Q: What does HSE12s give for ScHf2B6 [P6/mmm]?
A: The density of states within about 0.2 eV of the Fermi energy is 0.128 states/eV per atom.

Q: What does SOGGA give for Sc2RuPt [P4/mmm] (+2% biaxial strain in the (100) plane) (remark: doubtful)?
A: The density of states within about 0.2 eV of the Fermi energy is 0.234 states/eV per atom and the average Fermi velocity is 5.199 10⁵ m/s.

Task: estimate the r2SCAN+D3(BJ) result for Cu2 Pd1 [C2/m] (at 2 GPa).
Answer: density of states within about 0.2 eV of the Fermi energy 0.303 states/eV per atom

Q: What does HSE03 give for Ni3 Rh2 [Immm] (remark: doubtful: the cell isn't fully relaxed)?
A: The density of states within about 0.2 eV of the Fermi energy is 0.513 states/eV per atom, the DOS spin polarization near EF is -54.58 % and the largest on-site spin moment is 1.089 Bohr magnetons.

Task: estimate the optB88-vdW result for Cr3 Fe1 W2 [Amm2].
Answer: density of states within about 0.2 eV of the Fermi energy 1.016 states/eV per atom, DOS spin polarization near EF 31.51 % and largest on-site spin moment 1.672 Bohr magnetons

Task: estimate the PBEsol result for Ta2NbGa2 [P4/mbm] (on the lattice of Ta2NbSi2).
Answer: density of states within about 0.2 eV of the Fermi energy 0.344 states/eV per atom

Q: What does LDA give for Co1 Ge2 Pt1 Si2 [R-3m] (on the lattice of CoNiGe2Si2)?
A: The density of states within about 0.2 eV of the Fermi energy is 0.192 states/eV per atom.

Q: What does LDA give for Pd1 Pt6 Ti1 [P4/mmm] (at 10 GPa)?
A: The density of states within about 0.2 eV of the Fermi energy is 0.862 states/eV per atom.

Task: estimate the MS-B86bl result for S1 Sc2 Si1 [R-3m].
Answer: density of states within about 0.2 eV of the Fermi energy 0.280 states/eV per atom and average Fermi velocity 4.765 10⁵ m/s

Q: What does r2SCAN+SOC give for Au2 Co1 Ru1 [I-4m2]?
A: The density of states within about 0.2 eV of the Fermi energy is 0.639 states/eV per atom, the largest on-site spin moment is 2.182 Bohr magnetons and the maximum absolute local orbital moment is 0.069 Bohr magnetons.

Q: What does MS-PBEl give for Al1 Ni3 Ti2 [P4/mmm] (on the lattice of Ti2Ru3Al)?
A: The density of states within about 0.2 eV of the Fermi energy is 0.982 states/eV per atom.

Task: estimate the PBEsol result for Nb2 W1 Zn1 [P4/mmm].
Answer: density of states within about 0.2 eV of the Fermi energy 0.431 states/eV per atom, average Fermi velocity 3.981 10⁵ m/s, modulus of rigidity (Hill average) 84.65 GPa, E_VRH 222.1 GPa, C11 319.0 GPa and C12 156.0 GPa

Task: estimate the r2SCAN-L result for Hf3 Sn1 Zn2 [P4/mmm].
Answer: density of states within about 0.2 eV of the Fermi energy 0.682 states/eV per atom

Q: What does r²SCAN give for PdFeOTe [P4/nmm] (at 3 GPa) (remark: doubtful: this method may have relaxed the cell to another structure than the given one)?
A: The density of states within about 0.2 eV of the Fermi energy is 0.447 states/eV per atom, the DOS spin polarization near EF is -29.58 % and the largest on-site spin moment is 3.804 Bohr magnetons.

Q: What does HSE06 give for anti-ThCr2Si2-type Gd2BiO2 (-2% biaxial strain in the (001) plane)?
A: The density of states within about 0.2 eV of the Fermi energy is 0.101 states/eV per atom, the DOS spin polarization near EF is -1.31 %, the largest on-site spin moment is 6.926 Bohr magnetons, the E_strain is 9.808 meV per atom and the ⟨σ∥⟩ (tension positive) is -3.878 GPa.

Task: estimate the PBEsol result for Sc2RhPd [P4/mmm].
Answer: density of states within about 0.2 eV of the Fermi energy 0.556 states/eV per atom, average Fermi velocity 5.071 10⁵ m/s, modulus of rigidity (Hill average) 42.99 GPa, E_VRH 116.8 GPa, C11 181.2 GPa and C12 109.2 GPa

Q: What does PBEsol give for Ge1 Ir3 [I4/mcm] (on the lattice of Ir3Si)?
A: The density of states within about 0.2 eV of the Fermi energy is 0.553 states/eV per atom.

Task: estimate the PBEsol result for SrRuRhP2 [I-4m2].
Answer: density of states within about 0.2 eV of the Fermi energy 0.361 states/eV per atom, modulus of rigidity (Hill average) 50.92 GPa, E_VRH 129.9 GPa, C11 242.5 GPa, C12 101.4 GPa and C13 51.55 GPa

Task: estimate the r2SCAN+D3(BJ) result for S1 Se2 Te1 Zr2 [Cm] (-1% uniaxial strain along [010]).
Answer: density of states within about 0.2 eV of the Fermi energy 0.070 states/eV per atom, E_strain 0.884 meV per atom and uniaxial stress (tension positive) -0.992 GPa

Task: estimate the r2SCAN+D3(BJ)-ATM result for beta-MoGe2 (+1.5% shear strain between [001] and [100]).
Answer: density of states within about 0.2 eV of the Fermi energy 0.153 states/eV per atom, average Fermi velocity 4.310 10⁵ m/s, E_strain 1.763 meV per atom and shear component of the stress tensor 2.518 GPa

Task: estimate the vdW-DF3-opt1 result for C1 Hf3 N3 Nb1 [Amm2].
Answer: density of states within about 0.2 eV of the Fermi energy 0.316 states/eV per atom

Task: estimate the SOGGA result for LaCeIr2Ga6 [Amm2] (+2% biaxial strain in the (001) plane, other dimensions held).
Answer: density of states within about 0.2 eV of the Fermi energy 1.015 states/eV per atom, E_strain 9.403 meV per atom and ⟨σ∥⟩ (tension positive) 3.826 GPa

Q: What does HSE06 give for Mo1 Ni2 Ru1 [P4/mmm]?
A: The density of states within about 0.2 eV of the Fermi energy is 0.947 states/eV per atom, the average Fermi velocity is 4.198 10⁵ m/s, the modulus of rigidity (Hill average) is 108.0 GPa, the E_VRH is 286.1 GPa, the C11 is 430.6 GPa and the C12 is 201.5 GPa.

Task: estimate the r2SCAN+rVV10 result for BaIrNiAu [R3m] (on the lattice of BaIrNiCu).
Answer: density of states within about 0.2 eV of the Fermi energy 0.570 states/eV per atom and average Fermi velocity 3.375 10⁵ m/s